{"compound": "Y₂Mg₅", "space_group": "#72", "method": "r2SCAN", "abs. cross section per particle volume (small sphere in water, 400–700 nm) [μm²/μm³]": 27, "abs. cross section per particle volume (small sphere in water, 700–1350 nm) [μm²/μm³]": 4.7}